Computed values

a mean-field microkinetic model on RPBE//rev-vdW-DF2 (worse than guessing on published processes) gives thermal-mode ALD of TiN, step 1 Ti(CH₃)Cl₃, step 2 (CH₃)₂NNH₂, on the TiN(100) growth surface with both N and Ti in the terminating layer (doses: 10 Pa for 2 s then 100 Pa for 10 s, with 5 s purges) (remark: this model missed its lab check; the model lacks some of a nitride's states, so a lack of growth may be false; growth from the precursor alone may be false; the model has no sink for the precursor's carbon, so any that stays limits growth; no growth of TiN; that may be false, as this functional puts deposition too far uphill) a net growth per cycle (GPC) of N at 100 °C of 0.00 atoms/nm², a net growth per cycle (GPC) of Ti at 100 °C of 0.00 atoms/nm², a net growth per cycle (GPC) of N at 400 °C of 0.10 atoms/nm² and a net growth per cycle (GPC) of Ti at 400 °C of 0.10 atoms/nm².